Crystal  Symmetry  Case  Theory  Result
Mg<sub>5</sub>Sb<sub>4</sub>Sr  #164  -  PBEsol  electron band mass 0.33 m_e
ordered CdS<sub>0.25</sub>Te<sub>0.75</sub>  #160  -  PET-OMat-S (machine-learned potential)  formation energy per atom -0.5 eV/atom
BeAg2GeTe3Se  P1  -  r²SCAN  atomic volume 27 Å3/atom
FeOSc<sub>3</sub>  #221  (111) plane strained biaxially by -1.5%  SOGGA11  near-Fermi-level density of states (DOS, window half-width ≈ 0.2 eV) 1.175 states/eV per atom; spin polarization around the Fermi energy 19.08 %; highest spin magnetic moment among all atomic sites 2.083 μB; energy difference ΔE with respect to the unstrained lattice 5.587 meV/atom; average in-plane stress (σ<sub>xx</sub> + σ<sub>yy</sub>)/2 (tensile > 0) -3.036 GPa